When the recoil ejection of GeCl from the surface of initially bare Ge(100), with buckled dimers (p(2×2)), then modified (added Cl: 6.3 per nm²) (kick along the outward normal to the group GeCl as a whole, which has 3 Ge-Ge bonds to the surface and whose Ge lies 2.03 Å below the highest atom, 1.28 nm² cell at 0 K, one trajectory after a recoil of 6.591 eV) is calculated with r2SCAN molecular dynamics, the out-of-plane translational kinetic energy of the GeCl group at time 15.8 fs is 5.78 eV, the out-of-plane translational kinetic energy of the GeCl group at time 32.64 fs is 4.13 eV, the out-of-plane translational kinetic energy of the GeCl group at time 51.77 fs is 2.90 eV, the out-of-plane translational kinetic energy of the GeCl group at time 78.95 fs is 2.25 eV, the out-of-plane translational kinetic energy of the GeCl group at time 105.03 fs is 1.83 eV and the out-of-plane translational kinetic energy of the GeCl group at time 131.23 fs is 1.45 eV.